Within r2SCAN+rVV10, orthorhombic TiVO4 (Pmm2) is found to have an exfoliation energy of 25.9 meV/Å² and an exfoliation energy without the dispersion term of 7.4 meV/Å². rhombohedral Pt3Bi4 (R-3m) was studied in r2SCAN+D4, where its exfoliation energy equals 49.8 meV/Å² and its exfoliation energy without the dispersion term equals 19.1 meV/Å². Within r2SCAN+rVV10, monoclinic AgAlP2S6 (P21) is found to have an exfoliation energy of 16.3 meV/Å². As2Te3 (P-31c) was studied in r2SCAN+rVV10, where its exfoliation energy equals 17.1 meV/Å². trigonal Co4(TeO6)(TeO3) (P-3) was studied in r2SCAN+U+rVV10, where its exfoliation energy equals 20.4 meV/Å². Within r2SCAN+rVV10, rhombohedral Ta4S9 (R3m) is found to have an exfoliation energy of 14.3 meV/Å². Within r2SCAN+rVV10, orthorhombic PtSn2Se2 (Pca21) is found to have an exfoliation energy of 26.2 meV/Å² and an exfoliation energy without the dispersion term of 6.9 meV/Å². Within vdW-DF3-opt2, rhombohedral Nb4SiS8F3 (R3m) is found to have an exfoliation energy of 11.4 meV/Å². Within rev-vdW-DF2, monoclinic Ir9(NH3)2(AsS)9 (P21) is found to have an exfoliation energy of 17.8 meV/Å². Within r2SCAN+D4, trigonal ZrPo2 (P-3m1) is found to have an exfoliation energy of 16.6 meV/Å². In4SnBi2Te (P4mm) was studied in r2SCAN+rVV10, where its exfoliation energy equals 34.3 meV/Å² and its exfoliation energy without the dispersion term equals 18.6 meV/Å². rhombohedral CuHf4Ge4Se12 (R3m) was studied in r2SCAN+D4, where its exfoliation energy equals 22.2 meV/Å² and its exfoliation energy without the dispersion term equals 10.6 meV/Å². Within r2SCAN+rVV10, tetragonal Ta2Se (P4/nmm) is found to have an exfoliation energy of 34.3 meV/Å² and an exfoliation energy without the dispersion term of 8.4 meV/Å². Within r2SCAN+U+rVV10, monoclinic Cu(NO3)2 (P21/c) is found to have an exfoliation energy of 21.2 meV/Å² and an exfoliation energy without the dispersion term of 8.4 meV/Å². Zr3Te7 (Pmmn) was studied in r2SCAN+rVV10, where its exfoliation energy equals 25.4 meV/Å² and its exfoliation energy without the dispersion term equals 6.8 meV/Å². Hf4Te9 (R-3m) was studied in r2SCAN+rVV10, where its exfoliation energy equals 23.1 meV/Å² and its exfoliation energy without the dispersion term equals 7.3 meV/Å². 4Hb-TaSe2 was studied in r2SCAN+D4, where its exfoliation energy equals 19.1 meV/Å² and its exfoliation energy without the dispersion term equals 6.3 meV/Å². Sr2Mg12Mn4Rh9Pd8 (P-3m1) was studied in r2SCAN+rVV10, where its exfoliation energy equals 33.9 meV/Å² and its exfoliation energy without the dispersion term equals 24.7 meV/Å². tetragonal TlCu2VO5 (P4mm) was studied in r2SCAN+U+rVV10, where its exfoliation energy equals 22.0 meV/Å² and its exfoliation energy without the dispersion term equals 7.4 meV/Å². Within r2SCAN+D4, tetragonal ordered Ta3Se0.5S0.5 (P4mm) is found to have an exfoliation energy of 28.1 meV/Å² and an exfoliation energy without the dispersion term of 10.6 meV/Å². Within vdW-DF3-opt2, 3R-NbS2 is found to have an exfoliation energy of 26.2 meV/Å². Within r2SCAN+rVV10, In2Se3 (Cm) is found to have an exfoliation energy of 36.1 meV/Å² and an exfoliation energy without the dispersion term of 21.5 meV/Å². Within r2SCAN+D4, orthorhombic TiNbTe4 (Cmcm) is found to have an exfoliation energy of 31.7 meV/Å² and an exfoliation energy without the dispersion term of 12.1 meV/Å². triclinic HfZr3TiTcSe12 (P1) was studied in r2SCAN+rVV10, where its exfoliation energy equals 19.5 meV/Å². RuIr8(NH3)2(AsS)8(S2) (P21/c) was studied in rev-vdW-DF2, where its exfoliation energy equals 17.9 meV/Å². rhombohedral Tl3(SeO4)2 (R-3m) was studied in r2SCAN+rVV10, where its exfoliation energy equals 28.4 meV/Å² and its exfoliation energy without the dispersion term equals 12.8 meV/Å². trigonal GaSCl (P3c1) was studied in r2SCAN+D4, where its exfoliation energy equals 12.8 meV/Å². trigonal In2CrTe4 (P-3m1) was studied in r2SCAN+rVV10, where its exfoliation energy equals 16.2 meV/Å². Within r2SCAN+U+rVV10, monoclinic Mn3O2(TeO3)2 (C2/m) is found to have an exfoliation energy of 36.4 meV/Å² and an exfoliation energy without the dispersion term of 19.2 meV/Å². Within r2SCAN+rVV10, trigonal KSr2(CN2)2 (P3m1) is found to have an exfoliation energy of 36.7 meV/Å² and an exfoliation energy without the dispersion term of 32.3 meV/Å². Within r2SCAN+rVV10, SbSe2 (C2/m) is found to have an exfoliation energy of 17.8 meV/Å². NaOH·H2O (Pbca) was studied in DFT (r2SCAN), where its exfoliation energy equals 9.4 meV/Å².